Simulation summary

Formula	Space group	Functional	Result
Hf3MoRu2	P4/mmm	GGA-PBEsol	shear modulus (Hill average) 87.24 GPa; Young's modulus (Hill average) 228.3 GPa; elastic constant C11 326.0 GPa; elastic constant C12 147.8 GPa; elastic constant C13 123.6 GPa; elastic constant C33 344.8 GPa
Cs3K2AgSb2	R-3m	GGA-PBEsol	shear modulus (Hill average) 8.19 GPa; Young's modulus (Hill average) 20.87 GPa; elastic constant C11 30.14 GPa; elastic constant C12 10.59 GPa; elastic constant C13 4.71 GPa
Al4AsSb3	Pmm2	PET-MAD-S 1.6 (machine-learned potential)	shear modulus (Hill average) 30.26 GPa; Young's modulus (Hill average) 76.52 GPa; highest zone-centre vibration of the computed cell 350.3 cm⁻¹; Poisson's ratio (Hill average) 0.264; Vickers hardness (empirical estimate) 4.569 GPa; longitudinal speed of sound in a polycrystal 4.803 km/s
Sc2PbSnO6	R-3	PET-MAD-S 1.6 (machine-learned potential)	shear modulus (Hill average) 58.34 GPa; Young's modulus (Hill average) 152.9 GPa; elastic constant C11 241.4 GPa; elastic constant C12 110.1 GPa; elastic constant C13 74.08 GPa; elastic constant C33 217.6 GPa
In4Cu4BiSb3	P-43m	MACE-MPA-0 (machine-learned potential)	shear modulus (Hill average) 10.13 GPa; Young's modulus (Hill average) 28.74 GPa; elastic constant C11 87.08 GPa; elastic constant C12 44.30 GPa; elastic constant C44 5.82 GPa; Poisson's ratio (Hill average) 0.418
CaSc2SnO6	R3	SevenNet-0 (machine-learned potential)	shear modulus (Hill average) 60.98 GPa; Young's modulus (Hill average) 160.2 GPa; elastic constant C11 245.1 GPa; elastic constant C12 122.5 GPa; elastic constant C13 93.68 GPa; elastic constant C33 197.8 GPa
Sn2SiGe3	Cm	PET-MAD-S 1.6 (machine-learned potential)	shear modulus (Hill average) 31.93 GPa; Young's modulus (Hill average) 80.48 GPa; Poisson's ratio (Hill average) 0.260; Vickers hardness (empirical estimate) 4.821 GPa; longitudinal speed of sound in a polycrystal 4.395 km/s; transverse speed of sound in a polycrystal 2.501 km/s
CuAg2SnTe4	I-42m	SevenNet-l3i5 (machine-learned potential)	shear modulus (Hill average) 11.33 GPa; Young's modulus (Hill average) 30.95 GPa; elastic constant C11 45.41 GPa; elastic constant C12 34.25 GPa; elastic constant C13 34.26 GPa; elastic constant C33 49.76 GPa
scandium vanadate	P2/c	PET-OMAD-S+D3(BJ) (machine-learned potential)	shear modulus (Hill average) 72.98 GPa; Young's modulus (Hill average) 192.7 GPa; energy relative to the I41/amd structure 14.64 meV/atom; Poisson's ratio (Hill average) 0.320; longitudinal speed of sound in a polycrystal 7.829 km/s; transverse speed of sound in a polycrystal 4.027 km/s
ScTeH	P-6m2	PET-OMat-S (machine-learned potential)	shear modulus (Hill average) 56.29 GPa; Young's modulus (Hill average) 134.5 GPa; elastic constant C11 133.2 GPa; elastic constant C12 34.09 GPa; elastic constant C13 41.72 GPa; elastic constant C33 163.4 GPa
V2Fe	P-3m1	MACE-MPA-0 (machine-learned potential)	shear modulus (Hill average) 77.44 GPa; Young's modulus (Hill average) 207.6 GPa; elastic constant C11 318.4 GPa; elastic constant C12 168.8 GPa; elastic constant C13 161.7 GPa; elastic constant C33 333.2 GPa
CaAgGaAl2	I4mm	PET-OMat-S (machine-learned potential)	shear modulus (Hill average) 33.44 GPa; Young's modulus (Hill average) 85.36 GPa; elastic constant C11 91.87 GPa; elastic constant C12 38.48 GPa; elastic constant C13 50.60 GPa; elastic constant C33 119.1 GPa